Simulation summary

Calculations on ordered Zn₀.₂₅Cd₀.₇₅Te (P4̄3m, no. 215) with LDA yield an energy of mixing from CdTe and ZnTe in the F-43m structure of 6.361 meV/atom.